chalcopyrite ZnGeP2 [I-42d], -1.5% biaxial strain in the (110) plane, other dimensions held
functional: PBEsol
theoretical smallest direct gap: 1.077 eV
lab value: unstrained ZnGeP2 (chalcopyrite, I-42d): smallest direct gap = 2.34 eV (298 K, at Gamma)

Nb5Se4 [I4/m]
functional: r²SCAN
volume: 19 Å3/atom

BeHg<sub>3</sub>SeTe<sub>3</sub> [Amm2], at 3 GPa
functional: HSE06
theoretical smallest direct gap: 0.672 eV
median of the energy distribution of optical transitions: 4.238 eV

Sc<sub>3</sub>CoRh<sub>2</sub>Pt<sub>6</sub> [C2/m], under biaxial strain of -3.6% in the (001) plane, other dimensions fixed
functional: r²SCAN
net magnetization: 0.2 μ_B/atom

Ru<sub>3</sub>Ni<sub>3</sub>Ge<sub>2</sub>Si<sub>2</sub> [Cm]
functional: PET-OMat-S (machine-learned potential)
remark: without LO-TO splitting
highest Γ-point phonon frequency: 394 cm^-1

C<sub>12</sub>H<sub>10</sub>N<sub>2</sub>Te<sub>2</sub> [P1]
functional: LDA
remark: doubtful: it includes the strain energy of another functional's geometry
heat of formation: 0.1 eV/atom

Mg<sub>3</sub>RuPd<sub>2</sub>InGe<sub>2</sub> [Amm2]
functional: PBEsol
bulk modulus B: 106 GPa

BeHg3STe3 [Amm2]
functional: HSEsol
theoretical smallest direct gap: 0.398 eV

C6Cl8O4 [P-1]
functional: LDA
m<sub>e</sub>*: 6.91 mₑ

Ba4CaTe5 [R-3m], +3% biaxial strain in the (0001) plane
functional: r²SCANh
theoretical E<sub>g</sub>: 2.3 eV

HfSn<sub>3</sub>S<sub>8</sub> [P3m1], at the lattice parameters of TiSn<sub>3</sub>S<sub>8</sub>
functional: r²SCAN+D3(BJ)
hole conductivity effective mass (directional harmonic mean): 0.409 mₑ

CaMoN<sub>2</sub> [Pmmn]
functional: PET-OMat-S (machine-learned potential)
volume: 13 Å3/atom

NaHoO<sub>2</sub> [R-3m]
functional: LDA
max. atomic spin moment m<sub>s</sub>: 3.836 μ_B

CaPdSi<sub>2</sub>Ge [I4mm], at the lattice parameters of CaPdGa<sub>2</sub>Ge
functional: r²SCAN+rVV10+SOC
electronic DOS in a window of about ±0.2 eV centered on the Fermi energy: 0.204 states/eV per atom

Ir<sub>2</sub>CoPdSi<sub>2</sub> [P3m1], biaxially strained by -3% in the (0001) plane
functional: r²SCAN+rVV10
net magnetization: 0.2 μ_B/atom

PdAgCuS<sub>4</sub> [Imma], at 3 GPa
functional: WC
remark: doubtful: the average over energy may be far from the value at the Fermi level itself, and can even change the other way
electronic DOS in a window of about ±0.4 eV centered on the Fermi energy: 0.482 states/eV per atom